r2SCAN molecular dynamics gives the recoil ejection of ZnCl from the surface of initially bare amorphous InGaZnO4 surface modified by 6.0 added HCl per nm² (4.814 eV recoil of ZnCl as a whole along the outward surface normal, 1 Zn-O and 2 Zn-Cl bonds to the surface, Zn 1.76 Å below the highest atom, 1.16 nm² cell, 0 K, single trajectory, departing fragment = kicked atoms plus any ligands still attached, minus any atoms that broke away) (remark: may be off, as the trajectory didn't conserve energy well; a learned potential made the glass) a Δz_frag at t = 181.3 fs of 3.51 Å and a Δz_frag at t = 245.8 fs of 4.00 Å.
rev-vdW-DF2 gives an ordered monolayer of the phosphonic acid C10H6F17O3P (R-PO(OH)2 → RPO3H* + ½ H2, R = 1H,1H,2H,2H-perfluorodecyl) on bare RuAl(110) (2.28 molecules per nm², 2 per cell) (remark: this kind of calculation missed its lab check; r2SCAN+rVV10's magnetism here may be an artefact; such tilts were far too large) a tail tilt ⟨θ⟩ from the surface normal of 55 deg.
RPBE on r2SCAN geometries gives dissolved Ir in Hf (space group P63/mmc) (remark: the same calculation in r2SCAN missed its lab check; this route is in doubt) an equilibrium Ea for interstitial diffusion, from the ground-state site of 1.91 eV.
r2SCAN+rVV10 gives the reaction Si-Si + HCl → Si-Cl + H-Si of one molecule with one Si-Si bond in amorphous SiOₓ with x = 1.5 (modelled as Si44O66) (at one 2.37 Å bond picked as typical, with the attacked Si bonded to 3 O and 1 Si, and the leaving Si to 2 O and 2 Si at angles of 99°, 109° and 117° to the bond, before the molecule comes) (remark: the glass is a bond-switching model) a net Bader charge of the silicon atom under attack of 2.30 e and a net Bader charge on the departing Si of 1.96 e.
RPBE + transition-state theory with a kT/h prefactor gives an As dangling bond (back-bonded to two Ga and one In) near the Al2O3/In0.5Ga0.5As(110) interface (1.0 Å into the In0.5Ga0.5As from interface 1, the upper (110) face of In0.5Ga0.5As against Al2O3, total charge 0, reaction: among the atoms of As• + HF, a step that breaks As-H and forms As-H) (remark: one path at one site in one model; a more direct path may be much lower; not checked against measurements) a log10(k_reverse [s⁻¹]) at 125 °C, incl. ZPE of -12.4 and a log10(k_reverse [s⁻¹]) at 400 °C, incl. ZPE of -1.8.
r2SCAN+rVV10 gives the ligand transfer F* + Ga(CH3)3 → CH3* + GaF(CH3)2, which hands CH3 to a top Al atom (originally bonded to 4 F and 2 O) on AlOF (amorphous) (periodic surface cell, 1.39 nm² in area) (remark: not checked against measurements; one site of one small amorphous model; the starting site has a lower form) a relative energy of the most stable bound configuration found, referenced to the separated reactants of -1.62 eV.
DFT (r2SCAN) gives Cl bound to the Ti vacancy in TiC (titanium carbide) (space group Fm-3m) (Cl at Ti vacancy, 5 Ti and 6 C neighbours, host C displaced off lattice sites, vacancy formation included, Cl from HCl releasing H2, elemental Ti reference) (remark: not checked against measurements) a dissolution energy neglecting zero-point vibrations of 6.94 eV and an E_sol (with ZPE) of 6.96 eV.
DFT (PBEsol) predicts that the band of the skeletal bend at N bonded to two C and two Ir (mixed with the antisymmetric Ir-N stretch of N bonded to two C and two Ir; skeletal bend at Ir bonded to 9 Ir and N; the 2nd highest in wavenumber of 3 such; one mode per cell) at the reacting site before the step NMe2* + H* → HNMe2 (earlier: HNMe2 dissociates at a bond to H) on adsorbate-free Ir(111) (computational cell 1.0 nm² in area) (remark: not checked against measurements) has an integrated IR absorption intensity per cell, polarised along the surface normal of 0.0 km/mol.
HISS gives O interstitial near the amorphous HfO2/amorphous Al2O3 interface (site in a-Al2O3 at 0.9 Å from interface no. 2, bound to 2 O in the +2 state and to 2 Al plus 2 Hf in the -2 state) (remark: one site in one model; a metastable level in HSE06; its depth differs with its charge; the same calculation in HSE06 missed its lab check) a (+2/+1) charge transition level above the a-HfO2 VBM of 1.63 eV.
DD-PBE0 on HSE06 geometries gives a complex of a Hf-for-La substitution and a Hf-for-La substitution in hexagonal lanthanum oxide (space group P-3m1) (charge +1, spin 1/2, about C1 symmetry, nucleus: La with 7 O at 2.39 to 2.63 Å, 4.01 Å from the atom with the most spin) (remark: this charge is never the stable one; the isotropic part lacks core polarization) a ¹³⁹La Fermi contact hyperfine coupling of 20.1 MHz and a b(¹³⁹La) (A∥ = a_iso + 2b) of 0.53 MHz.
rev-vdW-DF2 gives the surface reaction CH3C(O)O_ads → CH2C(O)O_ads + H_ads on single-crystal Rh(100) (remark: not checked against measurements) a reaction energy at infinite separation of the adsorbed species of -0.01 eV.
DD-r2SCAN predicts that the H interstitial in AlAs (aluminum arsenide) (total spin moment of 1 μB in the 0 charge state and 0 μB in the -1 charge state) (remark: one charge is never the lowest (negative U); such values missed their lab check) has a vertical photoluminescence energy for electron capture at charge 0 of 0.81 eV and an optical ionization energy (vertical) for hole detrapping from charge 0 of 1.54 eV.